Simulation summary

r2SCAN molecular dynamics gives one impact of a neutral 50 eV Ar atom on Si(111), with one H on each top Si atom, after 7.8 exchanges per nm² of H for Cl (incident along the normal, on a line that passes 1.72 Å from Cl 2.1 Å above the top and 1.72 Å from Si at the top, slab at 0 K, depths below the host's highest atom, negative above it) (remark: one trajectory, not a mean) a kinetic energy of the projectile (at 0.8 fs) of 50.02 eV, a kinetic energy of the projectile (at 5 fs) of 49.96 eV, a kinetic energy of the projectile (at 9.2 fs) of 49.37 eV, a kinetic energy of the projectile (at 13.5 fs) of 46.91 eV, a kinetic energy of the projectile (at 17.9 fs) of 42.12 eV and a kinetic energy of the projectile (at 22.5 fs) of 39.32 eV.

r2SCAN molecular dynamics predicts that one impact of a neutral 25 eV Ar atom on surface-fluorinated monoclinic HfO2(-111) (F areal density 18.3 nm⁻²) (incident at 55° from the normal, on a line that passes 1.85 Å from F 1.2 Å above the top and 0.91 Å from F 0.9 Å above the top, slab at 0 K, at the moment of the greatest force on the projectile) (remark: the total energy wasn't well conserved; one trajectory, not a mean) has a kinetic energy of the projectile of 7.55 eV.

r2SCAN molecular dynamics predicts that one impact of a neutral 50 eV Ar atom on Mo(110), with half a layer of O in threefold hollows (2×1) (incident at 55° from the normal, on a line that passes 1.28 Å from O 1.1 Å above the top and 1.56 Å from Mo at the top, slab at 0 K, depths below the host's highest atom, negative above it) (remark: one trajectory, not a mean) has a kinetic energy of the projectile (at 0.8 fs) of 50.03 eV, a kinetic energy of the projectile (at 5 fs) of 49.98 eV, a kinetic energy of the projectile (at 9.2 fs) of 49.67 eV, a kinetic energy of the projectile (at 13.4 fs) of 47.80 eV, a kinetic energy of the projectile (at 17.7 fs) of 43.06 eV and a kinetic energy of the projectile (at 22.1 fs) of 39.39 eV.